First-principles data

Crystal	Space group	Case	Functional	Remark	Result
ZrTaS4 (zirconium tantalum sulfide)	P2/m, no. 10	-	r2SCAN+rVV10	-	exfoliation energy 21.4 meV/Å²; exfoliation energy 76 meV/atom; layer states at Fermi level 0.35 per eV per atom; layer work function 5.31 eV; layer thickness between outermost nuclei 3.00 Å
Ba2NiRhSi2	P-4m2	-	r2SCAN+rVV10	-	exfoliation energy 43.0 meV/Å²; exfoliation energy 114 meV/atom; layer states at Fermi level 0.98 per eV per atom; layer work function 2.57 eV; layer net moment 0.29 μB per formula unit
Cr3SBr4Cl3	P3m1, no. 156	-	r2SCAN+U+rVV10	-	exfoliation energy 14.9 meV/Å²; exfoliation energy 59 meV/atom; layer step in vacuum level 0.56 eV; layer net moment 9 μB per formula unit
Sr-Ca-Rh-Ga compound SrCaRhGa	R3m, no. 160	-	r2SCAN+rVV10	-	exfoliation energy 44.6 meV/Å²; exfoliation energy 174 meV/atom; layer states at Fermi level 0.60 per eV per atom; layer step in vacuum level 0.31 eV; layer thickness between outermost nuclei 3.80 Å
InTeO3Cl	P2_1/c, no. 14	-	r2SCAN+rVV10	-	exfoliation energy 23.9 meV/Å²; exfoliation energy 49 meV/atom; layer ionisation energy 7.21 eV
C4H2N5NaO	P2_1/c, no. 14	-	r2SCAN+rVV10	-	exfoliation energy 25.6 meV/Å²; exfoliation energy 33 meV/atom; layer ionisation energy 7.03 eV; layer electron affinity 2.85 eV
Sm(NH2SO3)3·2H2O	P-1	-	r2SCAN+rVV10	4f levels left out	exfoliation energy 28.5 meV/Å²; exfoliation energy 36 meV/atom; exfoliation energy without relaxing the layer 39.0 meV/Å²; layer ionisation energy 7.18 eV
stannic sulfide	R-3m, no. 166	-	r2SCAN+rVV10	-	exfoliation energy 9.4 meV/Å²; exfoliation energy 36 meV/atom; exfoliation energy from a better stacking 16.1 meV/Å²
Co2PdTa4S12 (cobalt palladium tantalum sulfide)	C2/m, no. 12	-	r2SCAN+rVV10	-	exfoliation energy 21.9 meV/Å²; exfoliation energy 66 meV/atom; layer ionisation energy 5.98 eV
calcium tetrahydroxyborate	P-1, no. 2	-	r2SCAN+rVV10	-	exfoliation energy 57.0 meV/Å²; exfoliation energy 70 meV/atom; exfoliation energy without relaxing the layer 71.7 meV/Å²; layer ionisation energy 6.45 eV; layer electron affinity 1.32 eV
CaYNi2	R3m	-	r2SCAN+rVV10	-	exfoliation energy 75.4 meV/Å²; exfoliation energy 253 meV/atom; layer states at Fermi level 0.70 per eV per atom; layer step in vacuum level 0.12 eV; layer net moment 0.95 μB per formula unit
C2H5Li2NO6S	Pna2_1, no. 33	-	r2SCAN+rVV10	-	exfoliation energy 43.8 meV/Å²; exfoliation energy 48 meV/atom; exfoliation energy without relaxing the layer 78.1 meV/Å²; layer ionisation energy 5.76 eV
LiPb2BiO4 (lithium lead bismuth oxide)	Pmmn, no. 59	-	r2SCAN+rVV10	-	exfoliation energy 16.5 meV/Å²; exfoliation energy 64 meV/atom; exfoliation energy from a better stacking 21.1 meV/Å²; layer step in vacuum level 0.53 eV
silicon diphosphide	Pnma, no. 62	-	r2SCAN+rVV10	-	exfoliation energy 20.0 meV/Å²; exfoliation energy 58 meV/atom; layer ionisation energy 5.92 eV; layer electron affinity 4.17 eV; layer thickness between outermost nuclei 5.56 Å
C6H8CdClO3P	C2/c	-	r2SCAN+rVV10	-	exfoliation energy 21.4 meV/Å²; exfoliation energy 21 meV/atom; layer ionisation energy 6.16 eV; layer electron affinity 1.58 eV
Nb3SI3Br4	P3m1, no. 156	-	r2SCAN+rVV10	-	exfoliation energy 16.7 meV/Å²; exfoliation energy 71 meV/atom; layer step in vacuum level 0.50 eV; layer thickness between outermost nuclei 3.40 Å
NiCo3Te8 (nickel cobalt telluride)	R-3m, no. 166	-	r2SCAN+rVV10	-	exfoliation energy 32.9 meV/Å²; exfoliation energy 131 meV/atom; exfoliation energy from a better stacking 37.4 meV/Å²; layer states at Fermi level 0.45 per eV per atom; layer work function 5.13 eV
Bi2AlSe2BrCl4	P-1	-	r2SCAN+rVV10	-	exfoliation energy 29.6 meV/Å²; exfoliation energy 79 meV/atom; layer ionisation energy 7.71 eV
C6H7ClCoN2O3	P21/c	-	r2SCAN+rVV10	-	exfoliation energy 28.2 meV/Å²; exfoliation energy 48 meV/atom; exfoliation energy without relaxing the layer 35.7 meV/Å²; layer ionisation energy 5.51 eV
LiNb2Cl6 (lithium niobium chloride)	C2/m, no. 12	-	r2SCAN+rVV10	-	exfoliation energy 13.1 meV/Å²; exfoliation energy 43 meV/atom; exfoliation energy from a better stacking 16.0 meV/Å²; layer states at Fermi level 0.06 per eV per atom; layer work function 5.21 eV
niobium(IV) sulfide	R3m, no. 160	layer: kind 3 of 3	r2SCAN+rVV10	-	exfoliation energy 23.9 meV/Å²; exfoliation energy 78 meV/atom; exfoliation energy from a better stacking 24.6 meV/Å²; layer states at Fermi level 0.64 per eV per atom; layer work function 5.45 eV
SnAsTe3	R3m, no. 160	-	r2SCAN+rVV10	-	exfoliation energy 22.1 meV/Å²; exfoliation energy 65 meV/atom; layer states at Fermi level 0.44 per eV per atom; layer step in vacuum level 0.03 eV; layer thickness between outermost nuclei 7.14 Å
C14H12CdN8S2	P-1	-	r2SCAN+rVV10	-	exfoliation energy 13.4 meV/Å²; exfoliation energy 22 meV/atom; layer ionisation energy 5.92 eV; layer electron affinity 3.82 eV; layer thickness between outermost nuclei 7.04 Å
Ba6GeO2	C2/m, no. 12	-	r2SCAN+rVV10	-	exfoliation energy 35.0 meV/Å²; exfoliation energy 162 meV/atom; layer states at Fermi level 0.44 per eV per atom; layer work function 2.78 eV; layer net moment 0.83 μB per formula unit